Computed values

* bare monoclinic HfO2(001), surface Hf atom (bonded to 4 O, and to 2 Cl of the adsorbate; 0.8 Å below the adsorbate-free surface's top heavy atom) beside reacted TaCl5 (split into Cl4Ta (on Hf and O) and Cl (on Hf)), coverage 0.95 per nm²: HSE06 ΔSCF on r2SCAN+rVV10 geometries (remark: its lab check passed, but had no case like this; the surface is metastable, as it has a lower form; its calibration, in a metal, may not carry over; other products may be lower; less sure for a transition metal in a compound) BE(Hf 4f7/2) relative to E_vac of the surface prior to adsorption (single-line experimental calibration) 22.36 eV